DFT results

optB88-vdW gives LaPt4Zn [F-43m] a density of states within about 0.4 eV of the Fermi level of 0.396 states/eV per atom.

DFT-r2SCAN predicts that the neutral Rb vacancy in rubidium hydrogen sulfide (RbHS) [Cmcm, no. 63] (periodic cell with 24 atoms) has a net spin moment of the cell of 1 μB and a largest spin moment on one atom of 0.086 μB.